{"compound": "In2Ga2TeS3", "space_group": "Fmm2", "method": "DFT-PBEsol", "remark": "doubtful: the cell and its end members may not have kept one structure", "energy of mixing from InGaTe2 and InGaS2 in the I4/mcm structure [meV/atom]": 24.47}